Calculated properties

RPBE run on gallium diffusion along the Σ5 (310)[001] symmetric tilt grain boundary in fcc rhodium (remark: the same calculation in r2SCAN missed its lab check; may depend on the cell's width) finished: activation energy Q for diffusion parallel to [001], incl. any defect formation = 1.91 eV, minimum activation energy over directions, referenced to bulk diffusion = -1.71 eV, activation energy in the easiest direction minus the bulk value, plus the segregation energy = -1.99 eV